Computed values

Ta₅N₆ (space group P6₃/mcm, #193), Sn at an interstitial site
functional: RPBE on r2SCAN geometries
remark: not checked against measurements; it pushes an atom of Ta off its site
solution energy (against bulk Sn): 6.13 eV

bare CoSi2(111), ending in a Si-Co-Si trilayer, F atom (bonded to Mo; 3.0 Å above the adsorbate-free surface's top heavy atom) of intact adsorbed MoF6, coverage 0.91 per nm²
functional: RPBE ΔSCF on r2SCAN+rVV10 geometries
remark: not checked against measurements; partly dissociated, with a bond stretched by over 18%; at best metastable, as a reacted form is lower
core-level F 1s binding-energy shift (relative to F bonded to Mo in gaseous MoF6, after adding the adsorbate-free surface's work function): -4.09 eV

antiferrodistortive strontium titanium trioxide, Mo incorporated on the Ti sublattice, total magnetization (μB): 2 for q = 0, 3 for q = -1
functional: r2SCAN + one-dimensional multiphonon theory with HSE06 coupling
remark: the carrier changes its orbital on the way; depends on the cell's size; may include a distortion of the host itself; from an extrapolated curve; other routes probably dominate; such values missed their lab check badly, and real capture can be far faster
direct multiphonon capture cross-section at 300 K (hole capture at charge -1): 2.1e-22 cm²

amorphous form of InGaZnO₄, In atom (neighbours O at 2.06, 2.08, 2.11, 2.18 and 2.18 Å; nearest metal Zn at 3.24 Å; 2.16 Å from the defect) at an O vacancy (charge +2; the missing O was bonded to 2 In and 2 Ga; nearest metals In at 2.2 Å, Ga at 2.3 Å, Ga at 2.4 Å, In at 2.7 Å and Ga at 3.3 Å)
functional: LAK ΔSCF on r2SCAN geometries
remark: not checked against measurements; a learned potential made the glass; without the cell's charged background, about 0.2 eV higher per unit of positive charge
core-level In 3d binding-energy shift (relative to its element's mean in the defect-free film): 0.36 eV

Cd-doped 4H-SiC (P6₃mc, 1.3×10²¹ cm⁻³, 2.78% of Si sites substituted), ordered neutral h-site dopants, 4 C neighbors, undoped-host lattice (r2SCAN), site sym. 3m, w/o SOC
functional: TASK on r2SCAN geometries
remark: not checked against measurements; another form is close in energy, and other methods may prefer it; the valence band edge is ill-defined
shift on doping of the lowest level into which the valence band edge splits (majority spin): -0.236 eV
spectral weight of the lowest level into which the valence band edge splits (majority spin): 60 %
shift on doping of the second-lowest level into which the valence band edge splits (majority spin): 0.355 eV
spectral weight of the second-lowest level into which the valence band edge splits (majority spin): 35 %

an adlayer of atomic I on Al-terminated D023-ZrAl3(110), 1.47 nm² cell
functional: optB88-vdW//rev-vdW-DF2
remark: not checked against measurements; the surface itself rearranges
mean formation energy per adsorbate (6.1 per nm², against I2(g)): -1.67 eV
mean formation energy per adsorbate (6.8 per nm², against I2(g)): -1.56 eV

theta-aluminum(III) oxide, vacancy–Ga complex (V_{O}–Ga_{Al}), charge +1, spin 1/2, on the Al site with 4 O at a mean 1.77 Å and the O site with 3 Al at a mean 1.83 Å, about Cs symmetry, nucleus: O with 2 Al at 1.75 to 1.87 Å and 1 Ga at 1.83 Å, 1.83 Å from the atom with the most spin, mean of 2 alike
functional: r2SCAN on HSE06 geometries
remark: this charge is never the stable one
quadrupole coupling eQVzz/h of ¹⁷O: 4.93 MHz
net spin on the atom (in its Voronoi cell): 0.067 electrons

a-InGaO (In:Ga = 2:1), In atom (bonded to 5 O at 2.06 to 2.24 Å) (the higher in coupling of 2 such), pristine, quenched model 4
functional: DFT (r2SCAN)
remark: such values missed their lab check, which had only other elements; a learned potential made the glass
quadrupole coupling C_Q of ¹¹⁵In: 333 MHz
field-gradient asymmetry η: 0.65

Ge vacancy near the SiO₂/Ge(001) interface, depth 7.7 Å in Ge (interface 1), site coordinated by 4 Ge
functional: hybrid DFT (HSE06)
remark: one site in one model
net spin moment (charge state -3): 1 μB
shortest distance across the vacancy, Ge-Ge (charge state -3): 3.09 Å
largest Hirshfeld spin of one atom, on Ge (charge state -3): 0.21 μB

a-InGaZnO (In:Ga:Zn = 2:1:3), O atom (bonded to 1 Ga and 2 Zn at 1.82 to 1.93 Å), pristine, quenched model 5
functional: HSE06 on r2SCAN geometries
remark: such values missed their lab check; a learned potential made the glass
quadrupole coupling C_Q of ¹⁷O: 5.03 MHz

surface reaction CH₃C(C)CH* → CH₃CC* + CH* on θ-phase CuAl₂(101) (Al/Cu termination)
functional: RPBE//rev-vdW-DF2
remark: not checked against measurements
reaction energy (each species adsorbed separately): 1.17 eV

InAl₃P₄ (space group P4̄3m, #215), Cr at an interstitial site, ordered phase of the alloy
functional: DFT (r2SCAN)
remark: a lower state may be missing
unpaired electrons (charge +2): 4
unpaired electrons (charge +1): 5
unpaired electrons (charge 0): 4
local moment on the Cr atom (charge +2, in its PAW sphere): 3.03 μB
local moment on the Cr atom (charge +1, in its PAW sphere): 3.47 μB
local moment on the Cr atom (charge 0, in its PAW sphere): 3.29 μB

Si₂H₆ on Si-terminated NiSi₂(111) with 9.5 Cl atoms per nm² preadsorbed, lateral cell area: 1.15 nm²
functional: rev-vdW-DF2
remark: the surface itself rearranges
net Bader charge on the adsorbate: 0.01 e
work function change on adsorption: 0.03 eV
highest harmonic wavenumber of the adsorbate: 2171 cm-1

amorphous In-Ga-Zn oxide (In:Ga:Zn = 3:1:1), O atom (bonded to 2 In, 1 Ga and 1 Zn at 1.88 to 2.53 Å), defect-free, quenched sample 6
functional: HSE06 on r2SCAN geometries
remark: such values missed their lab check; a learned potential made the glass; the sign means little, as η is near 1
quadrupole coupling C_Q of ¹⁷O: 2.94 MHz

extra Rh atom in amorphous phosphosilicate with eight Si per P, q = +3, midgap Fermi level, mean over the most stable site in each supercell
functional: r2SCAN+rVV10 on r2SCAN geometries
remark: not checked against measurements; the glass is a bond-switching model
solution energy (against bulk Rh): 9.24 eV
solution energy (against a free Rh atom): 3.45 eV

H₂O* → OH* + H* on Ru(101̄5) precovered with 1.2 dmpd nm⁻², 1.69 nm² cell, dmpd: 2,4-dimethylpentadienyl
functional: optB88-vdW//rev-vdW-DF2
remark: the same calculation in rev-vdW-DF2 missed its lab check on clean surfaces' barriers; any barrier to entering the layer is left out
energy of the transition state relative to the gas-phase reactant: -0.19 eV

gallium monoarsenide, Na incorporated on the Ga sublattice, charge -1, spin 1/2, about C3v symmetry, nucleus: Ga with 4 As at 2.45 to 2.46 Å, 4.2 Å from the atom with the most spin, mean of 3 alike
functional: r2SCAN on HSE06 geometries
remark: the isotropic part lacks core polarization; in a test radical the isotropic part was over 25% off the all-electron value
isotropic ⁶⁹Ga hyperfine coupling a: -6.25 MHz
axial ⁶⁹Ga hyperfine coupling b (A∥ = a + 2b): -0.47 MHz

(100) facet of δ-ZnCl₂, reaction Zn* + SMe2(g) → Zn(SMe2)* at a top Zn atom (originally bonded to 4 Cl), A = 1.82 nm² per surface cell
functional: RPBE//r2SCAN+rVV10
remark: not checked against measurements
reaction energy of the ligand's uptake: 0.04 eV

hydrogen interstitial (H_i) in a-In-Ga-Mg-O with In:Ga:Mg = 1:1:1, N = 154 atoms, sample 1, EF − E_CBM = 0, with respect to ½H₂
functional: DFT (r2SCAN)
remark: a learned potential made the glass; not checked against measurements
formation energy at the most stable site (charge -1, counting only the hydride at -1): 0.56 eV

Si–Ge bond cleavage in SiH₂(OH)-GeH₃ (a cluster model of SiGe) by aqueous F⁻ in the presence of NH₄⁺, associative mechanism, 3 additional explicit waters, preformed etchant complex at 1 mol/L
functional: B3LYP-D4/C-PCM
remark: this method missed its lab check; ωB97M-V's barriers for Ge and SiGe are far above those from measured etch rates
Gibbs energy rise at 25 °C (between the two points that set ωB97M-V's barrier): 49.0 kJ/mol

bare bixbyite In2O3(111), Si atom (in Cl2HSi; bonded to H and 2 Cl, and to O of the surface) of reacted SiHCl3 (split into Cl2HSi (on O) and Cl (on In)), coverage 0.56 per nm²
functional: HSE06 ΔSCF on r2SCAN+rVV10 geometries
remark: not checked against measurements; other products may be lower
core-level Si 2p3/2 binding-energy shift (relative to Si bonded to H and 3 Cl in gaseous SiHCl3): -1.28 eV

polar orthorhombic (Pca21) HfO2 with Al on 6.25% of the cation sites and H on 3.12% of the anion sites, stress-free, one quasi-random Hf30Al2O62H2 cell, single domain, axis 1 the long one and 3 along the polarization as counted from fluorite
functional: DFT-PBEsol
remark: not checked against measurements
elastic constant C11: 355 GPa
elastic constant C22: 377 GPa
elastic constant C33: 366 GPa
elastic constant C23: 126 GPa
elastic constant C13: 109 GPa
elastic constant C12: 139 GPa

adsorbate-free Mo (110) facet, C atom (bonded to H, 2 C and Ru; one of 5 alike) of intact adsorbed RuCp2, at a coverage of 0.89/nm²
functional: r2SCAN ΔSCF on r2SCAN+rVV10 geometries
remark: not checked against measurements; partly dissociated, with a bond stretched by over 18%
core-level C 1s binding-energy shift (relative to C bonded to H, 2 C and Ru in gaseous RuCp2, after adding the adsorbate-free surface's work function): -0.76 eV
initial-state part of the C 1s shift (relative to C bonded to H, 2 C and Ru in gaseous RuCp2, after adding the adsorbate-free surface's work function): 1.54 eV
final-state (screening) part of the C 1s shift (relative to C bonded to H, 2 C and Ru in gaseous RuCp2, after adding the adsorbate-free surface's work function): -2.30 eV

8-formula-unit BaZrO₃ perovskite supercell with 6 Hf substituted for Zr, one quasi-random cell, stress-free, space group Pmma, pseudocubic axes a ≤ b ≤ c
functional: DFT-PBEsol
remark: the same calculation in r2SCAN+rVV10 missed its lab check; its symmetry isn't settled
soft-mode frequency along a: 98 cm-1
soft-mode frequency along b: 99 cm-1
soft-mode frequency along c: 107 cm-1
soft-mode share of the ionic permittivity along a: 0.10
soft-mode share of the ionic permittivity along b: 0.14
soft-mode share of the ionic permittivity along c: 0.38